| compound | symmetry | system | functional | remark | result |
|---|---|---|---|---|---|
| tetragonal Sr2AlNbO6 (strontium aluminum niobate) | P4/mmm | +1.5% uniaxial strain along [100] | PBE | - | hole effective mass mh* harmonically averaged over directions 1.270 m_0; E_strained − E_unstrained 2.478 meV atom⁻¹; uniaxial stress (+ tensile, − compressive) 4.130 GPa |
| rhombohedral ordered Mg0.5Zn0.5SnO3 | R3 | - | PBEsol | - | hole effective mass mh* harmonically averaged over directions 2.005 m_0 |
| trigonal CdPbS2 | P3m1 | on the lattice of PbCdSe2 | LDA | doubtful | hole effective mass mh* harmonically averaged over directions 0.861 m_0 |
| tetragonal TiSiC2 | P-4m2 | - | PBEsol | - | hole effective mass mh* harmonically averaged over directions 1.182 m_0; Hill shear modulus 57.24 GPa; E_Hill 156.0 GPa; single-crystal elastic constant C11 357.8 GPa; single-crystal elastic constant C12 67.41 GPa |
| monoclinic In3Sc4N7 | C2/m | +2% uniaxial strain along [010] | optB88-vdW | - | hole effective mass mh* harmonically averaged over directions 0.455 m_0 |
| monoclinic ordered Hf0.5Ti0.5F4 | P2 | - | LDA | doubtful | hole effective mass mh* harmonically averaged over directions 5.416 m_0 |
| orthorhombic ordered CaZr0.5Ti0.5O3 | Pmm2 | - | PBE | doubtful | hole effective mass mh* harmonically averaged over directions 1.731 m_0 |
| α-gallium orthophosphate | - | -2.4% biaxial strain in the (0001) plane | LDA | doubtful | hole effective mass mh* harmonically averaged over directions 5.334 m_0 |
| Cu2GaAlO4 | P-3m1 | -3% biaxial strain in the (0001) plane, other dimensions held | PBEsol | doubtful | hole effective mass mh* harmonically averaged over directions 4.106 m_0 |
| tetragonal Si2C3 | I-4m2 | -1.2% uniaxial strain along [001] | LAK | doubtful | hole effective mass mh* harmonically averaged over directions 0.771 m_0 |
| ThZnSe3 | Cmcm | - | r²SCAN | - | hole effective mass mh* harmonically averaged over directions 0.320 m_0 |
| TiS2 | Pca21 | - | LDA | doubtful: the gap is so narrow that the bands may be inverted | hole effective mass mh* harmonically averaged over directions 0.474 m_0 |
| trigonal ZnPbNCl | P3m1 | -1.5% biaxial strain in the (0001) plane | rev-vdW-DF2 | - | hole effective mass mh* harmonically averaged over directions 1.103 m_0; E_strained − E_unstrained 3.624 meV atom⁻¹; average in-plane normal stress (+ tensile, − compressive) -1.457 GPa |
| Sn3ZrS8 | - | sheet, +1.5% uniaxial strain in its plane, at right angles to a shortest lattice vector, other dimensions held | PBE | - | hole effective mass mh* harmonically averaged over directions 0.380 m_0; E_strained − E_unstrained 1.381 meV atom⁻¹; σ2D (uniaxial, tensile positive) 0.890 N/m |
| SnGeSe2 | Pmc21 | - | LDA | - | hole effective mass mh* harmonically averaged over directions 0.323 m_0 |
| orthorhombic Sb2SSeI2 | Pmn2_1 | +2.4% uniaxial strain along [010] | r2SCAN+rVV10 | doubtful | hole effective mass mh* harmonically averaged over directions 1.986 m_0 |